r2SCAN meta-GGA predicts that MgNi₂Sn (space group Fm3̄m) has an enthalpy of formation of -0.2 eV per atom. r2SCAN meta-GGA gives α-CaAlF5 (space group C2/c) a volumetric mass density of 2.94 g/cm3, a decomposition energy (negative if stable) of 5 meV per atom and a cohesive energy of 5.46 eV per atom. r2SCAN meta-GGA gives Co₃Al₄ (space group R3̄m) an average volume per atom of 13 Å3/atom. r²SCAN+U gives SrLaFeO₃ (space group R3̄m) a max. atomic moment of 2.92 μB, a magnetic polarization J of 0.00 T and an energy by which FM order is favored over the best competing order of -213 meV per magnetic atom. r2SCAN meta-GGA predicts that K₂MnS₂ (space group P4₂/mcm) has a volumetric mass density of 2.46 g/cm3 and a cohesive energy of 3.46 eV per atom. DFT (PBE) predicts that tetragonal spinel CdMn₂O₄ has a total magnetic moment per atom of 0.0 μB per atom. r²SCAN+D3 predicts that OsC₃O₃I₃ (space group P1̄) has a total magnetic moment per atom of 0.0 μB per atom. r2SCAN meta-GGA gives Co₂Ga₂Ge (space group P4̄c2) a volumetric mass density of 8.13 g/cm3, a decomposition energy (negative if stable) of 112 meV per atom, a cohesive energy of 3.85 eV per atom and a DOS at E_F of 0.10 per eV per atom.